Calculated properties

According to HSE06 on r2SCAN geometries, bulk AlN (P63mc) in which tin occupies 6.25% of the aluminum positions (impurity density 3.0×10²¹ cm⁻³) (neutral dopants arranged periodically, fixed undoped r2SCAN cell, without spin-orbit interaction) (remark: not checked against measurements) has a computed centre of gravity of the majority-spin impurity band in the band gap above the top of the valence band of 4.06 eV, a computed lower edge of the majority-spin in-gap impurity band relative to the VBM of 3.38 eV, a computed E_top − E_VBM of the majority-spin in-gap impurity band of 4.37 eV, an occupancy of the majority-spin in-gap impurity band of 100 %, a Sn contribution to the majority-spin impurity band in the band gap of 33 % and a contribution of the atoms neighboring Sn to the majority-spin in-gap impurity band of 53 %.
At the HSE06 on r2SCAN geometries level, bulk AlN (P63mc) in which germanium occupies 2.78% of the aluminum positions (impurity density 1.3×10²¹ cm⁻³) (neutral dopants arranged periodically, fixed undoped r2SCAN cell, without spin-orbit interaction) (remark: not checked against measurements) shows a computed centre of gravity of the majority-spin impurity band in the band gap above the top of the valence band of 4.14 eV, a computed lower edge of the majority-spin in-gap impurity band relative to the VBM of 3.94 eV, a computed E_top − E_VBM of the majority-spin in-gap impurity band of 4.21 eV, an occupancy of the majority-spin in-gap impurity band of 100 %, a Ge contribution to the majority-spin impurity band in the band gap of 36 % and a contribution of the atoms neighboring Ge to the majority-spin in-gap impurity band of 49 %.
At the LAK on r2SCAN geometries level, rutile GeO2 (P42/mnm) with Nb on 2.08% of the Ge sites (7.5×10²⁰ cm⁻³) (periodic array of neutral dopants, at the undoped r2SCAN lattice, no spin-orbit coupling) (remark: not checked against measurements) shows a computed centre of gravity of the majority-spin impurity band in the band gap above the top of the valence band of 2.36 eV, a computed lower edge of the majority-spin in-gap impurity band relative to the VBM of 2.36 eV, a computed E_top − E_VBM of the majority-spin in-gap impurity band of 2.37 eV, an occupancy of the majority-spin in-gap impurity band of 100 %, a Nb contribution to the majority-spin impurity band in the band gap of 81 % and a contribution of the atoms neighboring Nb to the majority-spin in-gap impurity band of 4 %.
At the r2SCAN meta-GGA level, the F-43m phase of AlAs with Ge-for-Al substitution at 6.25% of the Al positions (doping level 1.4×10²¹ cm⁻³) (neutral dopants arranged periodically, fixed undoped r2SCAN cell, without spin-orbit interaction) (remark: not checked against measurements; its carriers are neither clearly free nor bound) shows a computed centre of gravity of the majority-spin impurity band in the band gap above the top of the valence band of 1.68 eV, a computed lower edge of the majority-spin in-gap impurity band relative to the VBM of 1.40 eV, a computed E_top − E_VBM of the majority-spin in-gap impurity band of 1.79 eV, an occupancy of the majority-spin in-gap impurity band of 86 %, a Ge contribution to the majority-spin impurity band in the band gap of 30 % and a contribution of the atoms neighboring Ge to the majority-spin in-gap impurity band of 43 %.
According to TASK on r2SCAN geometries, gallium-doped cubic ZnS (space group F-43m), 1.56% Zn-site substitution, 4.0×10²⁰ cm⁻³ (neutral dopants arranged periodically, fixed undoped r2SCAN cell, without spin-orbit interaction) (remark: not checked against measurements) has a computed centre of gravity of the majority-spin impurity band in the band gap above the top of the valence band of 2.88 eV, a computed lower edge of the majority-spin in-gap impurity band relative to the VBM of 2.75 eV, a computed E_top − E_VBM of the majority-spin in-gap impurity band of 2.91 eV, an occupancy of the majority-spin in-gap impurity band of 100 %, a Ga contribution to the majority-spin impurity band in the band gap of 41 % and a contribution of the atoms neighboring Ga to the majority-spin in-gap impurity band of 47 %.
According to TASK on r2SCAN geometries, 4H-SiC (P63mc) with Zn on 6.25% of the Si sites (3.0×10²¹ cm⁻³) (periodic array of neutral dopants, site beside 4 C (hexagonal), at the undoped r2SCAN lattice, site symmetry 3m, no spin-orbit coupling) (remark: not checked against measurements; another form is close in energy, and other methods may prefer it; its carriers are neither clearly free nor bound; the valence band edge is ill-defined) has a computed centre of gravity of the majority-spin impurity band in the band gap above the top of the valence band of 0.25 eV, a computed lower edge of the majority-spin in-gap impurity band relative to the VBM of -0.26 eV, a computed E_top − E_VBM of the majority-spin in-gap impurity band of 0.63 eV, an occupancy of the majority-spin in-gap impurity band of 39 %, a Zn contribution to the majority-spin impurity band in the band gap of 18 % and a contribution of the atoms neighboring Zn to the majority-spin in-gap impurity band of 55 %.
At the r2SCAN meta-GGA level, α-Ga2O3 (R-3c) with Ce on 3.12% of the Ga sites (1.3×10²¹ cm⁻³) (periodic array of neutral dopants, at the undoped r2SCAN lattice, no spin-orbit coupling) (remark: not checked against measurements; dopant states pin the Fermi level, so the carrier count is an estimate; the valence band edge is ill-defined) shows a computed centre of gravity of the majority-spin impurity band in the band gap above the top of the valence band of 0.15 eV, a computed lower edge of the majority-spin in-gap impurity band relative to the VBM of 0.01 eV, a computed E_top − E_VBM of the majority-spin in-gap impurity band of 0.25 eV, an occupancy of the majority-spin in-gap impurity band of 100 %, a Ce contribution to the majority-spin impurity band in the band gap of 7 % and a contribution of the atoms neighboring Ce to the majority-spin in-gap impurity band of 43 %.